Ag3Rb2Cs7As2I6 (R-3m) was studied in r2SCAN+rVV10, where its formation energy from the elements equals -1.2 eV/atom.
Within r2SCAN+U, VO (vanadium monoxide) (Cmcm) is found to have a formation energy from the elements of -2.1 eV/atom. In the lab, VO (face-centred cubic, Fm-3m) shows a formation enthalpy of -431.8 kJ/mol (298 K).
Sc2B3C (Cmcm) was studied in DFT (r2SCAN), where its formation energy from the elements equals -0.7 eV/atom.
Within DFT (r2SCAN), the scandium zirconium nitride ScZr2N3 (P-3m1) is found to have a formation energy from the elements of -2.0 eV/atom.
Nb (niobium) (P6/mmm) was studied in DFT (r2SCAN), where its formation energy from the elements equals 0.2 eV/atom.
Within r2SCAN+rVV10, the magnesium indium gallium selenide Mg5In4Ga4Se17 (I-4) is found to have a formation energy from the elements of -0.9 eV/atom.
the titanium niobium silicide TiNb2Si6 (C222) was studied in DFT (r2SCAN), where its formation energy from the elements equals -0.5 eV/atom.
Th(CO3)(OH)2 (P21) was studied in r2SCAN+rVV10, where its formation energy from the elements equals -2.2 eV/atom.
Th2CSb (R-3m) was studied in r2SCAN+rVV10, where its formation energy from the elements equals -0.7 eV/atom.
ordered Sn0.5Ge0.5Te (Pmc2_1) was studied in r2SCAN+rVV10, where its formation energy from the elements equals -0.1 eV/atom.
the barium ruthenium oxide BaRuO4 (I4_1/a) was studied in DFT (r2SCAN), where its formation energy from the elements equals -1.8 eV/atom.
intermetallic KPt3 (Pm-3m) was studied in DFT (r2SCAN), where its formation energy from the elements equals 0.4 eV/atom.
the calcium dysprosium tantalum oxide Ca2DyTaO6 (Pc) was studied in DFT (r2SCAN), where its formation energy from the elements equals -3.5 eV/atom.
Within DFT (r2SCAN), Pd2GaGe (P21/m) is found to have a formation energy from the elements of -0.5 eV/atom.
the copper aluminum telluride Cu3Al2Te5 (Cmc2_1) was studied in DFT (r2SCAN), where its formation energy from the elements equals -0.3 eV/atom.
the rubidium copper selenide RbCu3Se2 (P-3m1) was studied in DFT (r2SCAN), where its formation energy from the elements equals -0.5 eV/atom.